[r2SCAN] barite (barium sulphate), element: O, hole: whole: offset of the first spectral maximum above the first inflection = 1.9 eV
[r2SCAN] Cu3SiO4 [I-42m]: offset of the first spectral maximum above the first inflection = 6.3 eV
[r2SCAN] rhombohedral Ba3MnO8P [R3m, #160], element: O, hole: whole: offset of the first spectral maximum above the first inflection = 0.4 eV
[r2SCAN] rhombohedral SiS2F12 [R-3, #148], element: S, hole: whole: offset of the first spectral maximum above the first inflection = 0.4 eV
[r2SCAN] monoclinic RuCuO2 [P2_1/m, #11], element: O, hole: whole: offset of the first spectral maximum above the first inflection = 2.2 eV
[r2SCAN] SrB2O3F2 [P31m], element: B, hole: whole: offset of the first spectral maximum above the first inflection = 0.4 eV
[r2SCAN] tetragonal Cu2N4H12SO4 [P-42_1c, #114], element: O, hole: whole: offset of the first spectral maximum above the first inflection = 1.3 eV
[r2SCAN] BaS2O6F2 [P-3m1], element: O, hole: whole: offset of the first spectral maximum above the first inflection = 0.5 eV